Calculated properties

| Crystal | Symmetry | Theory | DOS within ~0.4 eV of EF [states/eV per atom] |
|---|---|---|---|
| SnGe2Si4C3 | Cm | HSE12 | 0.102 |